Computed values

Within r2SCAN on HSE06 geometries, the Hf-Ti pair (HfZr–TiZr) in monoclinic ZrO2 (charge -2, spin 1, about C1 symmetry, nucleus: Zr with 7 O at 1.98 to 2.32 Å, 3.93 Å from the atom with the most spin) (remark: hardly checked against measurements for such a metal; the isotropic part is numerically unsure by about 3 MHz; the isotropic part lacks core polarization; in a test radical the isotropic part was over 25% off the all-electron value) is found to have an isotropic component of the ⁹¹Zr hyperfine tensor of 1.55 MHz.
Within HSE06, the Ta-Y pair (TaHf–YHf) in ZrHfO4 [Pc] (polar orthorhombic phase, Hf and Zr in alternate (001) planes, charge +1, spin 1/2, about C1 symmetry, nucleus: Zr with 7 O at 2.04 to 2.26 Å, 3.13 Å from the atom with the most spin) (remark: a lower, rearranged state exists; the isotropic part is numerically unsure by about 3 MHz; the isotropic part lacks core polarization) is found to have an isotropic component of the ⁹¹Zr hyperfine tensor of 4.82 MHz.